Calculated properties

With DFT-r2SCAN, we obtain for Rb4Fe4O7F2 (space group P321) an atomic volume of 19.4 Å^3/atom.

Calculations on Sc2NiAs (space group #62) with DFT-r2SCAN yield a formation energy of -0.95 eV atom⁻¹.

Calculations on Li3TlO2 (space group #164) with r2SCANh yield a formation energy of -1.64 eV atom⁻¹.

Calculations on Nb2SiTe4 (space group #14) with r2SCAN+rVV10 yield an atomic volume of 26.1 Å^3/atom.

With RPBE, we obtain for Cu2ZnO4 (space group #227) (compare: mixture) a GGA-RPBE atomic volume of 10.94 Å^3/atom, a RPBE enthalpy of formation ΔHf at 0 K of -0.534 eV atom⁻¹ and a largest magnetic moment on any atom in GGA-RPBE of 0.91 Bohr magnetons.

Calculations on Pb3O4 (red lead) (space group #12) with DFT-r2SCAN yield a formation energy of -1.12 eV atom⁻¹. In experiments on Pb3O4 (P42/mbc), the formation enthalpy is -718.4 kJ/mol, or -1.064 eV/atom (298.15 K).

With DFT-r2SCAN, we obtain for LaNbO4 (lanthanum niobate) (space group #141) a density ρ of 4.96 g/cc, an E_compound − E_competing phases of 77 meV per atom and a cohesion energy of 6.97 eV atom⁻¹. Experimentally, LaNbO4 (monoclinic, C2/c) has a density of 5.906 g/cm³ (powder, X-ray density, XRD unit cell).

With DFT-PBE, we obtain for Ba3LaTe5 (space group #193) an atomic volume of 37.7 Å^3/atom.

With DFT-PBE, we obtain for PbI2 (lead iodide) (space group #14) a magnetization M of 0.00 μB per atom.

With DFT-HSE06, we obtain for NaLiPb2F6 (space group #225) a computed electronic band gap of 5.15 eV.

With DFT-r2SCAN, we obtain for Ruddlesden-Popper Sr2HfO4 (space group I4/mmm) an atomic volume of 15.2 Å^3/atom.

With DFT-r2SCAN, we obtain for KMnF4 (potassium tetrafluoromanganate(III)) (space group #43) a magnetization M of 0.67 μB per atom.

Calculations on WMo2B2 (space group #65) with DFT-r2SCAN yield an atomic volume of 11.4 Å^3/atom.

With DFT-PBE, we obtain for Gd2Mg15 (space group #166) a density ρ of 2.74 g/cc, an E_compound − E_competing phases of 33 meV per atom, a cohesion energy of 1.77 eV atom⁻¹ and a total density of states (TDOS) at EF of 0.60 per eV per atom.

Calculations on Ti4PdCd (space group #123) with DFT-r2SCAN yield a K0 of 125 GPa.

Calculations on CoNbF6 (space group #2) with r2SCAN+U yield a max. atomic moment of 2.62 Bohr magnetons, a magnetisation μ0M of 0.00 T and an energy change from FM to the most stable non-FM ordering of -2 meV per magnetic atom.